Computed values

Formula; Space group; Case; Functional; Remark; Result
tetragonal CSe₂; P4₂/mnm; -; HLE17; doubtful; directionally averaged hole effective mass (harmonic mean) 2.408 mₑ
KLi2Ag3O6; C2/m; -; r2SCAN; doubtful; directionally averaged hole effective mass (harmonic mean) 3.724 mₑ
orthorhombic CaN₆; Fddd; -3.6% biaxial strain in the (100) plane, other dimensions held; SCAN; doubtful; directionally averaged hole effective mass (harmonic mean) 4.636 mₑ
tetragonal CuH₄NTe₄W; I4̄; -; r2SCAN+D3(BJ); -; directionally averaged hole effective mass (harmonic mean) 0.947 mₑ
monoclinic C₅OsSe₅; C2/c; -; r2SCAN+rVV10; -; directionally averaged hole effective mass (harmonic mean) 1.065 mₑ
C4H9N7; P21/m; at 6 GPa; PBEsol+D3; doubtful; directionally averaged hole effective mass (harmonic mean) 5.573 mₑ
Ge2H6O2Se; Cmcm; -; rVV10; -; "directionally averaged hole effective mass (harmonic mean) 2.142 mₑ; G_VRH 4.04 GPa; Hill Young's modulus EH 10.97 GPa; Poisson's ratio (Voigt–Reuss–Hill average) 0.356"
orthorhombic Br₄Na₂Zn; Cmmm; +1% biaxial strain in the (001) plane; r2SCAN; doubtful; directionally averaged hole effective mass (harmonic mean) 1.190 mₑ
rhombohedral BaO₆SbScSr; R3; -; LDA; doubtful; directionally averaged hole effective mass (harmonic mean) 1.437 mₑ
rhombohedral AlAsIn₄P₄; R3m; -1% biaxial strain in the (11-20) plane; r2SCAN; -; "directionally averaged hole effective mass (harmonic mean) 0.213 mₑ; total energy per atom referenced to zero strain 2.226 meV atom⁻¹; average in-plane normal stress (+ tensile, − compressive) -1.415 GPa"
AlBiTe; Pnma; -; PBEsol; -; directionally averaged hole effective mass (harmonic mean) 0.300 mₑ
anticotunnite Li₂O; -; -3% biaxial strain in the (100) plane; PBEsol; doubtful; directionally averaged hole effective mass (harmonic mean) 1.437 mₑ
Ga5Al3Se5S3; P3m1; at 6 GPa; r2SCAN+D3(BJ); -; directionally averaged hole effective mass (harmonic mean) 0.428 mₑ
Ag2CdSiS2Se2; C2; -1.6% uniaxial strain along [010]; PBEsol; -; "directionally averaged hole effective mass (harmonic mean) 0.968 mₑ; total energy per atom referenced to zero strain 0.559 meV atom⁻¹; uniaxial stress (tension positive) -0.452 GPa"
triclinic C₅H₆N₂O₅; P1̄; +2.4% biaxial strain in the (001) plane; MGGAC; -; directionally averaged hole effective mass (harmonic mean) 2.228 mₑ
monoclinic HfPt₂SSe₅; Cm; -; rev-vdW-DF2; -; directionally averaged hole effective mass (harmonic mean) 0.626 mₑ